Relaxed structures from a DFT study of As at the Σ17 (530)[001] symmetric tilt grain boundary in bcc Mo

They can include metastable forms and reference structures, such as a clean host or a free molecule. Learned potentials proposed many of the starting structures, and made any amorphous part.

A slab (1 As and 144 Mo atoms), relaxed in r2SCAN with the first 24 atoms held:
145
Lattice="9.4523 0 0 4.7262 9.186 0 0 0 38.2" pbc="T T F"
Mo 6.023 6.921 17.161
Mo 9.173 6.921 17.161
Mo 12.324 6.921 17.161
Mo 4.504 4.785 17.497
Mo 7.655 4.785 17.497
Mo 10.805 4.785 17.497
Mo 2.467 2.535 18.453
Mo 5.617 2.535 18.453
Mo 8.768 2.535 18.453
Mo 0.922 0.34 18.576
Mo 4.073 0.34 18.576
Mo 7.224 0.34 18.576
Mo 3.309 4.919 19.626
Mo 6.46 4.919 19.626
Mo 9.611 4.919 19.626
Mo 4.865 7.111 19.786
Mo 8.016 7.111 19.786
Mo 11.166 7.111 19.786
Mo 2.136 0.156 20.697
Mo 5.287 0.156 20.697
Mo 8.438 0.156 20.697
Mo 3.657 2.296 21.05
Mo 6.808 2.296 21.05
Mo 9.958 2.296 21.05
Mo 4.353 4.058 6.493
Mo 7.504 4.057 6.492
Mo 10.655 4.057 6.492
Mo 2.773 2.1 6.912
Mo 5.924 2.1 6.912
Mo 9.075 2.1 6.912
Mo 5.922 9.107 7.471
Mo 9.073 9.107 7.471
Mo 12.224 9.107 7.471
Mo 4.345 6.978 7.934
Mo 7.496 6.978 7.934
Mo 10.647 6.978 7.934
Mo 2.772 4.778 8.416
Mo 5.923 4.778 8.416
Mo 9.074 4.778 8.416
Mo 4.348 2.586 9.036
Mo 7.499 2.585 9.036
Mo 10.65 2.586 9.036
Mo 2.77 0.432 9.54
Mo 5.92 0.432 9.54
Mo 9.071 0.432 9.54
Mo 5.922 7.447 10.055
Mo 9.073 7.447 10.055
Mo 12.223 7.447 10.055
Mo 4.35 5.301 10.603
Mo 7.501 5.301 10.603
Mo 10.652 5.301 10.603
Mo 2.771 3.144 11.171
Mo 5.921 3.144 11.171
Mo 9.072 3.144 11.171
Mo 1.195 0.974 11.714
Mo 4.346 0.974 11.714
Mo 7.496 0.974 11.714
Mo 4.346 8.009 12.229
Mo 7.497 8.009 12.229
Mo 10.647 8.009 12.229
Mo 5.925 5.856 12.777
Mo 9.076 5.856 12.777
Mo 12.227 5.856 12.777
Mo 4.348 3.685 13.319
Mo 7.499 3.685 13.319
Mo 10.65 3.685 13.319
Mo 2.765 1.529 13.871
Mo 5.916 1.529 13.871
Mo 9.067 1.529 13.872
Mo 5.919 8.548 14.402
Mo 9.069 8.548 14.402
Mo 12.22 8.548 14.402
Mo 4.373 6.406 14.927
Mo 7.523 6.406 14.927
Mo 10.674 6.406 14.927
Mo 2.801 4.208 15.452
Mo 5.952 4.208 15.453
Mo 9.103 4.208 15.453
Mo 1.131 2.083 16.062
Mo 4.282 2.083 16.062
Mo 7.433 2.083 16.062
Mo 7.426 9.075 16.515
Mo 10.577 9.074 16.515
Mo 13.728 9.075 16.515
Mo 5.074 4.443 21.68
Mo 8.224 4.442 21.681
Mo 11.376 4.442 21.681
Mo 3.504 6.641 22.147
Mo 6.655 6.64 22.146
Mo 9.805 6.639 22.149
Mo 5.165 8.766 22.748
Mo 8.316 8.765 22.746
Mo 11.468 8.764 22.745
Mo 2.011 1.773 23.276
Mo 5.163 1.775 23.276
Mo 8.315 1.774 23.277
Mo 3.56 3.919 23.8
Mo 6.713 3.919 23.8
Mo 9.863 3.917 23.802
Mo 5.135 6.085 24.33
Mo 8.286 6.083 24.333
Mo 11.435 6.084 24.332
Mo 6.717 8.24 24.886
Mo 9.867 8.237 24.883
Mo 13.019 8.24 24.886
Mo 3.566 1.221 25.423
Mo 6.719 1.221 25.423
Mo 9.869 1.226 25.43
Mo 1.989 3.382 25.973
Mo 5.139 3.386 25.97
Mo 8.29 3.382 25.973
Mo 3.562 5.535 26.493
Mo 6.715 5.535 26.493
Mo 9.865 5.525 26.494
Mo 5.137 7.703 27.04
Mo 8.289 7.695 27.041
Mo 11.438 7.695 27.04
Mo 2 0.679 27.598
Mo 5.144 0.663 27.582
Mo 8.287 0.678 27.597
Mo 3.578 2.82 28.127
Mo 6.701 2.819 28.126
Mo 9.864 2.816 28.151
Mo 5.139 5.005 28.672
Mo 8.289 4.976 28.681
Mo 11.438 4.976 28.681
Mo 6.723 7.148 29.184
Mo 9.868 7.12 29.173
Mo 13.01 7.146 29.185
Mo 0.414 0.139 29.767
Mo 3.581 0.141 29.782
Mo 6.7 0.139 29.782
Mo 5.139 2.355 30.218
Mo 2.049 2.33 30.294
Mo 8.232 2.332 30.299
Mo 3.564 4.49 30.733
Mo 6.717 4.489 30.736
Mo 9.864 4.477 30.803
Mo 8.313 6.632 31.295
Mo 11.423 6.634 31.298
Mo 5.143 6.666 31.288
Mo 9.869 8.57 31.738
Mo 6.707 8.714 31.711
Mo 13.034 8.707 31.711
As 9.866 1.627 32.176

A slab (1 As and 143 Mo atoms), relaxed in r2SCAN with the first 24 atoms held:
144
Lattice="9.4523 0 0 4.7262 9.186 0 0 0 38.2" pbc="T T F"
Mo 6.023 6.921 17.161
Mo 9.173 6.921 17.161
Mo 12.324 6.921 17.161
Mo 4.504 4.785 17.497
Mo 7.655 4.785 17.497
Mo 10.805 4.785 17.497
Mo 2.467 2.535 18.453
Mo 5.617 2.535 18.453
Mo 8.768 2.535 18.453
Mo 0.922 0.34 18.576
Mo 4.073 0.34 18.576
Mo 7.224 0.34 18.576
Mo 3.309 4.919 19.626
Mo 6.46 4.919 19.626
Mo 9.611 4.919 19.626
Mo 4.865 7.111 19.786
Mo 8.016 7.111 19.786
Mo 11.166 7.111 19.786
Mo 2.136 0.156 20.697
Mo 5.287 0.156 20.697
Mo 8.438 0.156 20.697
Mo 3.657 2.296 21.05
Mo 6.808 2.296 21.05
Mo 9.958 2.296 21.05
Mo 4.354 4.058 6.493
Mo 7.504 4.058 6.493
Mo 10.655 4.057 6.492
Mo 2.773 2.101 6.913
Mo 5.924 2.101 6.913
Mo 9.075 2.101 6.913
Mo 5.922 9.107 7.471
Mo 9.073 9.107 7.471
Mo 12.224 9.107 7.471
Mo 4.345 6.979 7.935
Mo 7.496 6.979 7.935
Mo 10.647 6.979 7.935
Mo 2.772 4.778 8.416
Mo 5.923 4.778 8.416
Mo 9.074 4.778 8.416
Mo 4.349 2.586 9.037
Mo 7.499 2.586 9.037
Mo 10.65 2.586 9.037
Mo 2.77 0.433 9.54
Mo 5.921 0.433 9.54
Mo 9.071 0.433 9.54
Mo 5.922 7.447 10.056
Mo 9.073 7.448 10.056
Mo 12.224 7.448 10.056
Mo 4.35 5.302 10.603
Mo 7.501 5.302 10.603
Mo 10.652 5.302 10.603
Mo 2.771 3.144 11.171
Mo 5.921 3.144 11.171
Mo 9.072 3.144 11.171
Mo 1.195 0.974 11.714
Mo 4.346 0.974 11.714
Mo 7.497 0.974 11.714
Mo 4.346 8.009 12.23
Mo 7.497 8.01 12.23
Mo 10.647 8.009 12.23
Mo 5.926 5.856 12.777
Mo 9.076 5.856 12.777
Mo 12.227 5.856 12.777
Mo 4.348 3.685 13.319
Mo 7.499 3.685 13.319
Mo 10.65 3.685 13.319
Mo 2.766 1.529 13.872
Mo 5.916 1.529 13.872
Mo 9.067 1.529 13.872
Mo 5.919 8.548 14.403
Mo 9.07 8.548 14.403
Mo 12.22 8.548 14.403
Mo 4.373 6.406 14.928
Mo 7.524 6.406 14.927
Mo 10.674 6.406 14.927
Mo 2.801 4.208 15.453
Mo 5.952 4.208 15.453
Mo 9.103 4.208 15.453
Mo 1.131 2.083 16.062
Mo 4.281 2.083 16.062
Mo 7.432 2.083 16.062
Mo 7.425 9.074 16.515
Mo 10.576 9.075 16.516
Mo 13.727 9.075 16.516
Mo 5.073 4.441 21.679
Mo 8.224 4.442 21.68
Mo 11.374 4.442 21.681
Mo 9.806 6.641 22.146
Mo 3.503 6.64 22.153
Mo 6.656 6.641 22.152
Mo 5.165 8.761 22.74
Mo 8.315 8.767 22.747
Mo 11.467 8.768 22.746
Mo 2.011 1.774 23.279
Mo 5.162 1.775 23.278
Mo 8.315 1.774 23.278
Mo 3.561 3.918 23.799
Mo 6.712 3.918 23.799
Mo 9.863 3.926 23.799
Mo 5.134 6.081 24.329
Mo 8.285 6.085 24.331
Mo 11.434 6.085 24.332
Mo 6.716 8.239 24.888
Mo 9.867 8.236 24.887
Mo 13.016 8.238 24.889
Mo 3.569 1.226 25.432
Mo 6.719 1.226 25.429
Mo 9.869 1.228 25.414
Mo 1.989 3.38 25.965
Mo 5.138 3.382 25.973
Mo 8.287 3.381 25.968
Mo 3.563 5.53 26.493
Mo 6.713 5.53 26.491
Mo 9.864 5.543 26.513
Mo 5.137 7.701 27.034
Mo 8.293 7.697 27.04
Mo 11.437 7.699 27.041
Mo 1.987 0.672 27.58
Mo 5.143 0.665 27.58
Mo 8.299 0.67 27.584
Mo 6.709 2.826 28.149
Mo 9.866 2.822 28.142
Mo 3.567 2.826 28.152
Mo 5.136 4.975 28.675
Mo 8.287 4.987 28.657
Mo 11.439 4.988 28.658
Mo 6.711 7.13 29.18
Mo 13.021 7.131 29.182
Mo 9.865 7.189 29.235
Mo 3.531 0.173 29.745
Mo 6.747 0.174 29.747
Mo 0.413 0.145 29.801
Mo 5.142 2.306 30.255
Mo 1.973 2.367 30.255
Mo 8.311 2.37 30.261
Mo 9.862 4.424 30.757
Mo 3.57 4.465 30.772
Mo 6.708 4.465 30.77
Mo 8.252 6.584 31.207
Mo 11.482 6.594 31.201
Mo 5.143 6.664 31.261
Mo 6.672 8.67 31.72
Mo 13.066 8.681 31.72
As 9.86 8.668 31.767
